Task: estimate the r2SCAN molecular dynamics result for the recoil ejection of HBr from the surface of monoclinic HfO₂(1̄11), initially bare, with 6.9 HBr per nm² added (E_recoil = 0.3131 eV applied to HBr as a whole along the outward surface normal, no covalent bond to the surface, Br outermost, 1.31 nm² surface cell, 0 K, one trajectory).
Answer: gain in potential energy (at 61.3 fs) 0.06 eV, gain in potential energy (at 131.8 fs) 0.14 eV and gain in potential energy (at 220.3 fs) 0.19 eV

Task: estimate the r2SCAN molecular dynamics result for one impact of a neutral 25 eV N atom on reconstructed clean β-Si₃N₄(0001) (along the surface normal, targeted 0.1 Å off the highest Si atom, path 0.10 Å from Si (0.6 Å below the top) and 1.66 Å from N (at the top), 0 K slab, depth zero at the host's highest atom, positive downward) (remark: one trajectory, not a mean).
Answer: gain in potential energy (at 26.6 fs) 9.32 eV, gain in potential energy (at 36.4 fs) 15.52 eV, gain in potential energy (at 45.6 fs) 16.50 eV, gain in potential energy (at 85.8 fs) 12.51 eV and gain in potential energy (at 208.7 fs) 6.08 eV

Q: What does r2SCAN molecular dynamics give for the recoil ejection of F from the surface of fluorinated α-Al2O3(0001), with 5.1 terminal F and 5.1 bridging F per nm² (kick along the outward normal to the F atom, which has 3 F-Al bonds to the surface and lies 2.33 Å below the highest atom, 1.37 nm² cell at 0 K, one trajectory after a recoil of 14.99 eV)?
A: The gain in potential energy (at 45.65 fs) is 9.21 eV, the gain in potential energy (at 58.72 fs) is 10.27 eV and the gain in potential energy (at 71.16 fs) is 10.60 eV.

Task: estimate the r2SCAN molecular dynamics result for the recoil ejection of Si(OH) from the surface of SiO₂ (amorphous, 1.4 free OH/nm²) (single trajectory, recoil energy 20.29 eV, whole Si(OH) group kicked along the outward surface normal, 3 Si–O bonds to the surface, group's Si atom 1.05 Å below the topmost atom, 1.45 nm² cell, 0 K) (remark: a learned potential made the glass).
Answer: gain in potential energy (at 90.88 fs) 13.44 eV and gain in potential energy (at 126.61 fs) 14.57 eV

Task: estimate the r2SCAN molecular dynamics result for one impact of a neutral 5 eV Cl atom on Si(100)-(2×1), with one Cl on each dimer atom (incident along the normal, on a line that passes 1.91 Å from Si 1.2 Å below the top and 0.14 Å from Si 2.5 Å below the top, slab at 0 K, depths below the host's highest atom, negative above it) (remark: one trajectory, not a mean).
Answer: gain in potential energy (at 75.3 fs) -0.84 eV, gain in potential energy (at 87.1 fs) -0.48 eV, gain in potential energy (at 101.7 fs) 2.37 eV, gain in potential energy (at 104.7 fs) 2.54 eV, gain in potential energy (at 182.7 fs) 2.47 eV and gain in potential energy (at 224.7 fs) 2.08 eV